DFT results

## SrScSn [No. 129]
DFT (LDA) results
near-Fermi-level density of states (DOS, window half-width ≈ 0.2 eV): 1.353 states/eV per atom